Simulation summary

Ru (11-24) grain boundary with interstitial S at sites 1 and 2 and substitutional S at the tight site
functional: PET-MAD (a learned potential)
segregation energy normalized by the number of defects: -1.20 eV
grain-boundary energy γGB: -0.0956 J/m²
GB excess volume: 1.22 Å

P_Si at the a-Ti0.33(Si,Ge)0.67/Si0.5Ge0.5 contact (sample 3, plane 3, site 1, neighbours: 1 Ge, 3 Si)
functional: r2SCAN
volume increase due to the dopant: -3.08 Å³
residual energy E_res after removing the dopant: 0.00088 eV
unrecovered volume change after removing the dopant (magnitude): 0.13 Å³

S substituting for Si in the film (site 1, 3 Ge and 2 Si neighbors) of the amorphous Ti0.50(Si,Ge)0.50/Si0.5Ge0.5 contact (sample 15)
functional: PET-MAD (a learned potential, unrelaxed)
segregation energy with respect to a bulk site: -1.12 eV

a (10-12) grain boundary in Ru with O in hole 2, in a 2-fold cell
functional: PET-MAD (a learned potential)
segregation energy normalized by the number of defects: -1.23 eV
GB excess volume: 0.281 Å

formation of H3Si–B(OH)–GeH3 from B(OH) and H3Si–GeH3 by insertion
functional: CCSD(T) at the basis limit
insertion TS energy relative to isolated reactants: 65.11 kJ/mol
reaction energy E_rxn: -166.75 kJ/mol
singlet-to-triplet excitation energy of the inserting species: 299.75 kJ/mol

Σ3(111) GB in Cu with one vacancy at the large-volume site and one at the small-volume site, in a 2× supercell
functional: PET-MAD (a learned potential)
segregation energy normalized by the number of defects: -1.19 eV
GB excess volume: -0.00197 Å

Se for Si in the film (site 2, with 2 Ti, 1 Ge and 2 Si as neighbours) at a contact of amorphous Ti0.50(Si,Ge)0.50 on Si0.5Ge0.5, sample 19
functional: PET-MAD (a learned potential, unrelaxed)
segregation energy with respect to a bulk site: -1.75 eV

a Σ3 twist (110) grain boundary in Mo with S for its tight atom
functional: r2SCAN (CP2K, on a learned potential's structure)
specific resistance: 0.9661 fΩ m²

Se substituting for Si in plane 2 (site 1, 4 Si neighbors) at the a-Co0.50Si0.50/Si interface, sample 2
functional: HSE06+SOC (our DFT code)
segregation energy with respect to a bulk site: -1.70 eV
electron injection barrier shift: -0.773 eV

C-doped Ru (10-11) grain boundary (dopant at interstitial position 1, cell enlarged 2-fold)
functional: r2SCAN (VASP, on a learned potential's structure, coarse mesh)
segregation energy normalized by the number of defects: -0.56 eV
grain-boundary energy γGB: 0.247 J/m²

Sb dopant occupying Si site 4 in plane 2 of an amorphous Ti0.50Si0.50 contact to Si (3 Ti and 3 Si nearest neighbors, sample 14)
functional: a tunnelling model on HSE06+SOC
log10 of the specific contact resistivity in Ω·cm²: -9.24

O/Pb(111) (ε = +2%)
functional: the mean of r2SCAN and BEEF-vdW
remark: the structure didn't stay intact
adsorption energy ΔE_O at θ = 1/4 ML: -1.41 eV
adsorption energy of oxygen on increasing the coverage from 1/4 to 1/2 ML: -1.48 eV
ΔE_ads(O, 1/2 → 1 ML): -1.51 eV
work-function change Δφ at 1/4 monolayer: 0.21 eV
E(swapped) − E(unswapped) for the top two layers under oxygen: 0.00 eV atom⁻¹

the insertion of SiHCl into H3Si-NH2
functional: OrbMol (a learned potential, on PBE0 structures)
well depth of the reactant complex: 85.95 kJ/mol
insertion TS energy relative to isolated reactants: -20.91 kJ/mol
reaction energy E_rxn: -193.26 kJ/mol

formation of H3Ge–SiCl2–SH from SiCl2 and H3Ge–SH by insertion
functional: CCSD(T) at the basis limit
well depth of the reactant complex: 39.74 kJ/mol
insertion TS energy relative to isolated reactants: 33.10 kJ/mol
reaction energy E_rxn: -179.23 kJ/mol

oxygen on a monolayer of Pt on Ir(111), after 100 L of O2 at 300 K
functional: PET-MAD (a learned potential)
differential E_ads(O) at final coverage: -1.02 eV
mean Ead of atomic oxygen: -1.35 eV

formation of H3Ge–N(NH2)–PH2 from N(NH2) and H3Ge–PH2 by insertion
functional: MP2 (PySCF)
well depth of the reactant complex: 18.65 kJ/mol
insertion TS energy relative to isolated reactants: -18.34 kJ/mol
reaction energy E_rxn: -194.79 kJ/mol

As migration along Si³⁺–O–Ge (Ge substituting for Si³⁺) at the Si(001)/SiO2 interface (model B, across bridge 6, Si–O–Si angle 137°)
functional: HSE06
formation energy E_f relative to the atom in bulk crystalline Si: 4.18 eV
energy change ΔE of the diffusion jump: -0.526 eV

O2 on the Pt(111) surface with 1/2 monolayer of preadsorbed oxygen
functional: PET-MAD (a learned potential)
O2 dissociation barrier: 0.00 eV
energy of dissociative adsorption of O2: -1.42 eV

Sb-on-Ge defect in atomic layer 4 (site 3, next to 3 Ge and 1 Si atoms) of the Si0.5Ge0.5/amorphous Ti0.50(Si,Ge)0.50 junction, sample 3
functional: r2SCAN (VASP, relaxed)
segregation energy with respect to a bulk site: -0.6 eV
electron injection barrier shift: -0.637 eV
volume increase due to the dopant: 11.7 Å³

O/Ru/Rh/Ru(0001) at +2% strain
functional: PET-MAD (a learned potential)
adsorption energy ΔE_O at θ = 1/4 ML: -4.09 eV
adsorption energy of oxygen on increasing the coverage from 1/4 to 1/2 ML: -3.55 eV
ΔE_ads(O, 1/2 → 1 ML): -2.76 eV
perpendicular stretch frequency ν⊥ of O adatoms at 1/4 ML: 508 cm⁻¹

Si⁰–C–O diffusion step of silicon at the interface between (110)-oriented silicon and SiO2 with substitutional carbon at the Si³⁺ position (structural model A, entry 8, 2.34 Å Si–Si separation, 134° Si–O–Si angle)
functional: PET-MAD (a learned potential)
energy change ΔE of the diffusion jump: -2.13 eV
migration barrier: 0.416 eV

Pb hopping along Si⁰-Ge(for Si²⁺)-O at a rough Si(001)/SiO2 interface (entry 7: Si-Si 2.40 Å, Si-O-Si 132°)
functional: r2SCAN (CP2K, relaxed)
formation energy E_f relative to the atom in bulk crystalline Si: 1.31 eV
energy change ΔE of the diffusion jump: -1.62 eV

a Σ5(310) grain boundary in Cu with C in hole 1 and C for its roomy atom
functional: PET-MAD (a learned potential)
segregation energy normalized by the number of defects: -0.811 eV
grain-boundary energy γGB: -0.341 J/m²
GB excess volume: 1.05 Å

vacancy-containing Ir Σ9(114) GB (host atom missing from the site with small free volume)
functional: PET-MAD (a learned potential)
segregation energy normalized by the number of defects: 0.000695 eV
grain-boundary energy γGB: 2.31 J/m²
GB excess volume: 0.543 Å

O/Al/Ag/Al(111) at -0.5% strain
functional: BEEF-vdW (VASP, free layers: 2, k points: 12, layers: 6)
adsorption energy ΔE_O at θ = 1/4 ML: -4.17 eV
adsorption energy of oxygen on increasing the coverage from 1/4 to 1/2 ML: -4.54 eV
ΔE_ads(O, 1/2 → 1 ML): -5.04 eV
work-function change Δφ at 1/4 monolayer: 0.23 eV
perpendicular stretch frequency ν⊥ of O adatoms at 1/4 ML: 381 cm⁻¹

oxygen on V(110) at -4.9% strain
functional: BEEF-vdW (Quantum ESPRESSO)
adsorption energy ΔE_O at θ = 1/4 ML: -4.83 eV
adsorption energy of oxygen on increasing the coverage from 1/4 to 1/2 ML: -3.80 eV
ΔE_ads(O, 1/2 → 1 ML): -2.73 eV

2-fold supercell of the Σ11(113) cobalt grain boundary with nitrogen in interstice 1 and silicon replacing the host atom at the tight site
functional: PET-OMATPES (a learned potential, grain ang: 18, relaxed ang: 13)
segregation energy normalized by the number of defects: -0.259 eV
grain-boundary energy γGB: 0.184 J/m²
GB excess volume: 0.806 Å

B-doped a-Ti0.50Si0.50/Si contact (sample 8, dopant on Si site 7 in the film, coordination 6 Ti + 2 Si)
functional: a tunnelling model on HSE06+SOC
log10 of the specific contact resistivity in Ω·cm²: -8.34

Si hopping along Si⁰-Si¹⁺-O at a Si(110)/SiO2 interface, model D (entry 8: Si-Si 2.36 Å, Si-O-Si 127°)
functional: PET-MAD (a learned potential)
formation energy E_f relative to the atom in bulk crystalline Si: 4.17 eV
migration barrier: 0.0238 eV

second configuration of the Σ3(111) grain boundary in copper with interstitial oxygen at site 1 (10-fold cell)
functional: r2SCAN
segregation energy normalized by the number of defects: -0.273 eV
grain-boundary energy γGB: 0.00719 J/m²
GB excess volume: 0.0729 Å
specific resistance: 0.2791 fΩ m²

chemisorbed O on 1 ML Pt/Ag(111) strained by +3%
functional: PET-MAD (a learned potential)
adsorption energy ΔE_O at θ = 1/4 ML: -3.10 eV
adsorption energy of oxygen on increasing the coverage from 1/4 to 1/2 ML: -2.05 eV
ΔE_ads(O, 1/2 → 1 ML): -0.429 eV
perpendicular stretch frequency ν⊥ of O adatoms at 1/4 ML: 295 cm⁻¹

Σ = 9 (221) CSL boundary in copper containing an interstitial C atom at site 1 and S in place of the tightly packed host atom
functional: PET-MAD (a learned potential)
segregation energy normalized by the number of defects: 0.0579 eV
grain-boundary energy γGB: 0.973 J/m²
GB excess volume: 1.15 Å